DFT results

r2SCAN+rVV10 predicts that Sr2P2Se6 [P2_1/c, monoclinic] has a net magnetic moment μ of 0.0 Bohr magnetons per atom.
r2SCAN meta-GGA gives RbGdHgSe3 [Cmcm, orthorhombic] a net magnetic moment μ of 0.0 Bohr magnetons per atom.
r2SCAN meta-GGA gives LiPd3Si2 [Imm2, orthorhombic] a net magnetic moment μ of 0.0 Bohr magnetons per atom.
r2SCAN meta-GGA predicts that RhGeTe [Pbca, orthorhombic] has a net magnetic moment μ of 0.0 Bohr magnetons per atom.